1. MnPuI6 [P-31m]: r2SCAN+U+rVV10 mean Bader basin volume (Mn) 13.4 Å³, mean Bader basin volume (Pu) 20.8 Å³, mean Bader basin volume (I) 47.8 Å³
2. alpha-SnF2: r²SCAN mean Bader basin volume (Sn) 23.0 Å³, mean Bader basin volume (F) 14.9 Å³
3. Ti2PdIn [P4/mmm]: r²SCAN mean Bader basin volume (Ti) 12.2 Å³, mean Bader basin volume (Pd) 21.1 Å³, mean Bader basin volume (In) 23.9 Å³
4. Ba4YRe2O12 [R-3m]: r²SCAN mean Bader basin volume (Ba) 22.3 Å³, mean Bader basin volume (Y) 11.7 Å³, mean Bader basin volume (Re) 8.9 Å³, mean Bader basin volume (O) 13.2 Å³
5. NbZnAl2 [P4/mmm]: r²SCAN mean Bader basin volume (Nb) 19.1 Å³, mean Bader basin volume (Zn) 16.4 Å³, mean Bader basin volume (Al) 12.8 Å³
6. Ti3NiAl2C [Fd-3m]: r²SCAN mean Bader basin volume (Ti) 10.5 Å³, mean Bader basin volume (Ni) 24.5 Å³, mean Bader basin volume (Al) 11.4 Å³, mean Bader basin volume (C) 14.1 Å³
7. Cu3Ag7 [Cm]: r²SCAN mean Bader basin volume (Cu) 12.4 Å³, mean Bader basin volume (Ag) 16.9 Å³
8. Co2NiRh [I4/mmm]: r²SCAN mean Bader basin volume (Co) 10.5 Å³, mean Bader basin volume (Ni) 10.9 Å³, mean Bader basin volume (Rh) 15.0 Å³
9. Ta3Mn4Ga [P4/mmm]: r²SCAN mean Bader basin volume (Ta) 15.3 Å³, mean Bader basin volume (Mn) 13.6 Å³, mean Bader basin volume (Ga) 16.1 Å³
10. KFeF3 [Cmmm]: r2SCAN+U mean Bader basin volume (K) 18.3 Å³, mean Bader basin volume (Fe) 9.2 Å³, mean Bader basin volume (F) 14.1 Å³
11. CsCeHgTe3 [Cmcm]: r2SCAN+rVV10 mean Bader basin volume (Cs) 39.3 Å³, mean Bader basin volume (Ce) 22.5 Å³, mean Bader basin volume (Hg) 27.4 Å³, mean Bader basin volume (Te) 47.0 Å³
12. TiRuRhGa [F-43m]: r²SCAN mean Bader basin volume (Ti) 8.8 Å³, mean Bader basin volume (Ru) 17.5 Å³, mean Bader basin volume (Rh) 17.4 Å³, mean Bader basin volume (Ga) 11.7 Å³
13. SrRh2Si [P63/mmc]: r²SCAN mean Bader basin volume (Sr) 17.0 Å³, mean Bader basin volume (Rh) 20.7 Å³, mean Bader basin volume (Si) 12.8 Å³
14. SrPd3Au9 [C2/m]: r²SCAN mean Bader basin volume (Sr) 17.6 Å³, mean Bader basin volume (Pd) 15.9 Å³, mean Bader basin volume (Au) 19.7 Å³
15. Tl2GeTe5 [P4/mbm]: r2SCAN+rVV10 mean Bader basin volume (Tl) 29.5 Å³, mean Bader basin volume (Ge) 19.3 Å³, mean Bader basin volume (Te) 36.0 Å³
16. Na3MgPu2S6 [C2/m]: r²SCAN mean Bader basin volume (Na) 9.3 Å³, mean Bader basin volume (Mg) 6.1 Å³, mean Bader basin volume (Pu) 19.3 Å³, mean Bader basin volume (S) 32.5 Å³
17. Sc4CoIn3 [P4/mmm]: r²SCAN mean Bader basin volume (Sc) 12.9 Å³, mean Bader basin volume (Co) 22.7 Å³, mean Bader basin volume (In) 30.5 Å³
18. Au3Al [C2/m]: r²SCAN mean Bader basin volume (Au) 20.4 Å³, mean Bader basin volume (Al) 6.5 Å³
19. EuOF [R-3m]: r²SCAN mean Bader basin volume (Eu) 14.8 Å³, mean Bader basin volume (O) 14.3 Å³, mean Bader basin volume (F) 13.0 Å³
20. SrCa7Mn5Ti3O24 [Cm]: r2SCAN+U mean Bader basin volume (Sr) 14.4 Å³, mean Bader basin volume (Ca) 11.3 Å³, mean Bader basin volume (Mn) 6.6 Å³, mean Bader basin volume (Ti) 6.5 Å³, mean Bader basin volume (O) 11.9 Å³
21. CsHS2O6F2 [C2/c]: r²SCAN mean Bader basin volume (Cs) 36.4 Å³, mean Bader basin volume (H) 1.1 Å³, mean Bader basin volume (S) 3.8 Å³, mean Bader basin volume (O) 18.5 Å³, mean Bader basin volume (F) 16.1 Å³
22. Pd8SbAs2 [C2/m]: r²SCAN mean Bader basin volume (Pd) 16.5 Å³, mean Bader basin volume (Sb) 18.3 Å³, mean Bader basin volume (As) 13.8 Å³
23. NaBa3Pu2O9 [P1]: r2SCAN+U mean Bader basin volume (Na) 7.7 Å³, mean Bader basin volume (Ba) 24.2 Å³, mean Bader basin volume (Pu) 14.0 Å³, mean Bader basin volume (O) 14.9 Å³
24. Y2CuGa2Ge [P-6m2]: r²SCAN mean Bader basin volume (Y) 16.4 Å³, mean Bader basin volume (Cu) 18.2 Å³, mean Bader basin volume (Ga) 22.7 Å³, mean Bader basin volume (Ge) 24.6 Å³
25. Gd(SeO3)Cl [Pnma]: r²SCAN mean Bader basin volume (Gd) 14.9 Å³, mean Bader basin volume (Se) 16.7 Å³, mean Bader basin volume (Cl) 34.3 Å³, mean Bader basin volume (O) 16.4 Å³
26. Sr4Fe3O10 [I4/mmm]: r2SCAN+U mean Bader basin volume (Sr) 15.5 Å³, mean Bader basin volume (Fe) 6.7 Å³, mean Bader basin volume (O) 12.4 Å³
27. MgNiAl [Imma]: r²SCAN mean Bader basin volume (Mg) 5.9 Å³, mean Bader basin volume (Ni) 23.8 Å³, mean Bader basin volume (Al) 14.2 Å³
28. ScRhAl5 [P4/mmm]: r²SCAN mean Bader basin volume (Sc) 11.5 Å³, mean Bader basin volume (Rh) 36.4 Å³, mean Bader basin volume (Al) 14.0 Å³
29. Rb4CuGe2O7 [P-1]: r2SCAN+U mean Bader basin volume (Rb) 26.7 Å³, mean Bader basin volume (Cu) 14.8 Å³, mean Bader basin volume (Ge) 8.3 Å³, mean Bader basin volume (O) 18.1 Å³
30. BaAu9Sb2 [R-3m]: r²SCAN mean Bader basin volume (Ba) 26.6 Å³, mean Bader basin volume (Au) 22.3 Å³, mean Bader basin volume (Sb) 26.6 Å³
31. Mg2SeS [I-42d]: r²SCAN mean Bader basin volume (Mg) 6.6 Å³, mean Bader basin volume (Se) 44.5 Å³, mean Bader basin volume (S) 40.0 Å³
32. TaFeSi [P21/m]: r²SCAN mean Bader basin volume (Ta) 14.0 Å³, mean Bader basin volume (Fe) 11.9 Å³, mean Bader basin volume (Si) 15.0 Å³